GaMnPd$_2$ in #139 was studied in DFT (r2SCAN), where its ΔH$_f$ equals -0.6 eV atom⁻¹. As measured, GaMnPd2 (L21, Fm-3m) has a formation enthalpy of -218 kJ/mol. FeAl12 in Im-3 was studied in DFT (r2SCAN), where its ΔH$_f$ equals 0.0 eV atom⁻¹. Ge$_3$La$_3$Sc in #55 was studied in DFT (r2SCAN), where its ΔH$_f$ equals -0.9 eV atom⁻¹. CaCl$_3$CsF$_{18}$ in #143 was studied in DFT (r2SCAN), where its ΔH$_f$ equals -1.3 eV atom⁻¹. Within r2SCAN+rVV10, Bi$_3$GdO$_6$ in #166 is found to have a ΔH$_f$ of -1.8 eV atom⁻¹. BaMnO$_2$ in #122 was studied in r2SCAN+U, where its ΔH$_f$ equals -2.4 eV atom⁻¹. InSbSn in #119 was studied in r2SCAN+rVV10, where its ΔH$_f$ equals 0.0 eV atom⁻¹. Within r2SCAN+rVV10, Al2O2(CO3) in Pbam is found to have a ΔH$_f$ of -2.5 eV atom⁻¹. Within DFT (r2SCAN), Al$_7$Cr$_4$Nb in #123 is found to have a ΔH$_f$ of -0.2 eV atom⁻¹. Within r2SCAN+rVV10, Ba3(PO4)2 in R-3m is found to have a ΔH$_f$ of -3.2 eV atom⁻¹. Experimentally, it has a formation enthalpy of -992 kcal/mol (298 K). Within r2SCAN+U+rVV10, La2NiHfO6 in P21/c is found to have a ΔH$_f$ of -3.4 eV atom⁻¹. Within DFT (r2SCAN), Fe$_3$LiNi$_3$P$_4$ in #187 is found to have a ΔH$_f$ of -0.5 eV atom⁻¹.